FeRuPt6 in No. 12
functional: r²SCAN
mean Bader basin volume (Fe): 9.6 Å³
mean Bader basin volume (Ru): 13.2 Å³
mean Bader basin volume (Pt): 16.0 Å³

WMoTeS3 in No. 156
functional: r2SCAN+rVV10
mean Bader basin volume (W): 13.2 Å³
mean Bader basin volume (Mo): 13.8 Å³
mean Bader basin volume (Te): 26.5 Å³
mean Bader basin volume (S): 21.7 Å³

CsLiGeP2 in No. 12
functional: r2SCAN+rVV10
mean Bader basin volume (Cs): 38.3 Å³
mean Bader basin volume (Li): 3.4 Å³
mean Bader basin volume (Ge): 17.5 Å³
mean Bader basin volume (P): 33.4 Å³

ordered CsBr0.25Cl0.75 in No. 65
functional: r2SCAN+rVV10
mean Bader basin volume (Cs): 40.2 Å³
mean Bader basin volume (Br): 46.9 Å³
mean Bader basin volume (Cl): 40.2 Å³